Simulation summary

According to r²SCAN, the (101) surface of Co3Ga2Ge2 [Immm] (ending in Ge over Co) has a direction-averaged surface stress (tensile positive) of 3.0 N/m.

At the r²SCAN+rVV10 with HSE06 band edges level, F on Se's site in Sr2GeSe4 [Ama2] (site 4b at 0.25 0.08 0.81) (remark: further charges may be stable) shows a trap level E_t − E_v (1+/1−) of 1.69 eV and a trap depth E_c − E_t (1+/1−) of 1.01 eV.